Q: What does DFT-r2SCAN give for rhombohedral AuLaO2 (R-3m, rhombohedral) (under 8 GPa pressure) (remark: without LO-TO splitting)?
A: The highest optical phonon frequency at Γ is 686 cm⁻¹.

Q: What does DFT-r2SCAN give for VTi2SiC4 (P3m1) (remark: without LO-TO splitting)?
A: The highest optical phonon frequency at Γ is 788 cm⁻¹.

Q: What does DFT-r2SCAN give for orthorhombic Ge3SnS2Se2 (Cmmm, orthorhombic) (remark: without LO-TO splitting)?
A: The highest optical phonon frequency at Γ is 223 cm⁻¹.

Q: What does HISS give for tetragonal LuLaS2 (P4/mmm, tetragonal) (remark: without LO-TO splitting)?
A: The highest optical phonon frequency at Γ is 327 cm⁻¹.

Q: What does PET-OMat-S (machine-learned potential) give for cubic YBa2AsO6 (Fm-3m, cubic) (remark: without LO-TO splitting)?
A: The highest optical phonon frequency at Γ is 693 cm⁻¹.

Q: What does MACE-MPA-0 (machine-learned potential) give for orthorhombic Zn3Sr2 (Immm, orthorhombic) (remark: without LO-TO splitting)?
A: The highest optical phonon frequency at Γ is 158 cm⁻¹.

Task: estimate the DFT-r2SCAN result for monoclinic Cu2BeBrCl3 (Cm, monoclinic) (-2.4% equibiaxial strain in (010), other strain components zero) (remark: without LO-TO splitting).
Answer: highest optical phonon frequency at Γ 553 cm⁻¹

Task: estimate the HSE12 result for In2N (P63mc) (remark: without LO-TO splitting).
Answer: highest optical phonon frequency at Γ 357 cm⁻¹

Q: What does DFT-PBEsol give for Mg3Hg2Te5 (R3m) (at 4 GPa) (remark: without LO-TO splitting)?
A: The highest optical phonon frequency at Γ is 294 cm⁻¹.

Q: What does MACE-MPA-0 (machine-learned potential) give for orthorhombic NiZr3O (Cmcm, orthorhombic) (+1% biaxial strain parallel to (001)) (remark: without LO-TO splitting)?
A: The highest optical phonon frequency at Γ is 331 cm⁻¹.

Q: What does DFT-PBEsol give for trigonal MoTa5 (P-3m1, trigonal) (remark: without LO-TO splitting)?
A: The highest optical phonon frequency at Γ is 202 cm⁻¹.

Task: estimate the HISS result for tetragonal HgPb3S4 (P4/mmm, tetragonal) (remark: without LO-TO splitting).
Answer: highest optical phonon frequency at Γ 288 cm⁻¹

Q: What does DFT-r2SCAN give for thortveitite-type Sc2Ge2O7 (remark: without LO-TO splitting)?
A: The highest optical phonon frequency at Γ is 1032 cm⁻¹.

Task: estimate the DFT-HSE06 result for rhombohedral Ir3CoSb4S4 (R3, rhombohedral) (remark: without LO-TO splitting).
Answer: highest optical phonon frequency at Γ 384 cm⁻¹

Task: estimate the r2SCAN+D3(BJ) result for monoclinic WTaSe3S (Pm, monoclinic) (+0.75% biaxial strain parallel to (001)) (remark: without LO-TO splitting).
Answer: highest optical phonon frequency at Γ 364 cm⁻¹

Q: What does DFT-HSE06 give for tetragonal IrKRb2Cl6 (I4/m, tetragonal) (remark: without LO-TO splitting)?
A: The highest optical phonon frequency at Γ is 333 cm⁻¹.

Task: estimate the DFT-r2SCAN result for orthorhombic Sn3Pt4Ti4Si (Pmm2, orthorhombic) (remark: without LO-TO splitting).
Answer: highest optical phonon frequency at Γ 321 cm⁻¹

Q: What does DFT-HSE06 give for tetragonal CdSiN2 (I-42d, tetragonal) (-1.2% biaxial strain parallel to (001)) (remark: without LO-TO splitting)?
A: The highest optical phonon frequency at Γ is 935 cm⁻¹.

Task: estimate the DFT-r2SCAN result for orthorhombic Ru2WNbTa2 (Cmmm, orthorhombic) (ε_[001] = +1.5%, uniaxial) (remark: without LO-TO splitting).
Answer: highest optical phonon frequency at Γ 238 cm⁻¹

Task: estimate the PET-OMat-S+D3(BJ) (machine-learned potential) result for Sc5InGaN7 (R3m) (remark: without LO-TO splitting).
Answer: highest optical phonon frequency at Γ 652 cm⁻¹

Q: What does DFT-PBEsol give for rhombohedral Pb4BeSSe4 (R3m, rhombohedral) (remark: without LO-TO splitting)?
A: The highest optical phonon frequency at Γ is 391 cm⁻¹.

Q: What does DFT-PBEsol give for monoclinic Ba2N2Br (C2/c, monoclinic) (ε_[100] = -0.8%, uniaxial) (remark: without LO-TO splitting)?
A: The highest optical phonon frequency at Γ is 1312 cm⁻¹.

Task: estimate the DFT-PBEsol result for Ag3AlGa2O6 (C2/m) (-1% uniaxial strain along [001]) (remark: without LO-TO splitting).
Answer: highest optical phonon frequency at Γ 671 cm⁻¹

Task: estimate the DFT-PBEsol result for tetragonal Ga3RhCa (I4mm, tetragonal) (remark: without LO-TO splitting).
Answer: highest optical phonon frequency at Γ 249 cm⁻¹